First-principles data

amorphous 3:1:1 indium-gallium-zinc oxide, O atom (bonded to 2 In and 2 Zn; 2.86 Å from the defect) at an O vacancy with one H 3.6 Å away (charge -1; as H on metal; the missing O was bonded to 2 In and 1 Zn; the metals nearest to the vacant site are In at 1.6 Å, In at 2.1 Å, In at 2.2 Å, Zn at 2.6 Å and Zn at 3.1 Å); HSE06 on r2SCAN geometries (remark: such values missed their lab check; a learned potential made the glass; it may ionize in a larger cell; metals trap two of the electrons, and in HSE06 such forms are almost never as stable as charge +1); ¹⁷O quadrupole coupling constant (C_Q) -2.52 MHz
wurtzite Al0.75Sc0.25N with silicon substituted on 6.25% of cation sites and a compensating cation-vacancy concentration of 2.08% of cation sites, (0001) layer, +3% biaxial strain, one quasi-random Al32Sc12Si3N48 structure, lowest polarization-inversion path found with no constraint on the path, 48 formula units; r2SCAN+rVV10 (remark: not checked against measurements); ΔE_sw (switching barrier) 49.0 meV per formula unit